Within hybrid DFT (HSE06), NbTiSbO6 in Cc is found to have a ΔE_f of -2.49 eV atom⁻¹.
Within r²SCAN+rVV10, Sc5Sb4Te in I4/m is found to have a ΔE_f of -1.20 eV atom⁻¹.
Within DFT (r2SCAN), Sn8Pd40IrY7 in I4/mmm is found to have a ΔE_f of -0.63 eV atom⁻¹.
BaLi2S2 in P-3m1 was studied in DFT (r2SCAN), where its ΔE_f equals -1.82 eV atom⁻¹.